Calculated properties

## Bi₂CaBa₂ (space group P-3m1)
r2SCAN+SOC results
r2SCAN gap with the coupling: 0.33 eV